Simulation summary

At the HISS level, Ga<sub>2</sub>HgSe<sub>4</sub> (space group P-42m, no. 111) shows a computed band gap of 2.00 eV. Experiment gives Ga2HgSe4 (I-4) a band gap of 1.95 eV (300 K, unpolarized, optical absorption). According to r2SCAN0, Cd<sub>4</sub>Mg<sub>2</sub>S<sub>3</sub>Se<sub>3</sub> (space group P3m1, no. 156) (-1% biaxial strain in the (0001) plane) has a computed band gap of 2.95 eV. At the HSE12 level, Ti3VAl2C2 (space group P3m1) shows a computed band gap of 0.00 eV. According to HSE12, LiRh<sub>2</sub>Zr (space group P4/mmm, no. 123) (+1.2% shear strain between [110] and [001]) has a computed band gap of 0.00 eV. At the r2SCAN0 level, Ge<sub>2</sub>BiInTe<sub>5</sub> (space group Cm, no. 8) shows a computed band gap of 1.32 eV. At the HSE06 level, V2ZnN (space group R-3m) (on the lattice of Ti2ZnN) shows a computed band gap of 0.00 eV. At the BEEF-vdW level, Ga<sub>3</sub>ZnN<sub>4</sub> (space group P-43m, no. 215) shows a computed band gap of 0.00 eV. According to r²SCAN, RbHS (space group Cmcm, no. 63) (-1% biaxial strain in the (001) plane) has a computed band gap of 3.58 eV. At the HSE06 level, Sn<sub>8</sub>AuAg (space group C222, no. 21) shows a computed band gap of 0.00 eV. At the rMS-RPBEl level, macedonite (TiPbO<sub>3</sub>) (+2.25% shear strain between [001] and [100]) shows a computed band gap of 2.18 eV. At the PBEsol level, Y<sub>2</sub>MgGeN<sub>4</sub> (space group I-42m, no. 121) shows a computed band gap of 1.09 eV. At the BEEF-vdW level, Co<sub>2</sub>LaMgP<sub>2</sub> (space group P-3m1, no. 164) shows a computed band gap of 0.00 eV.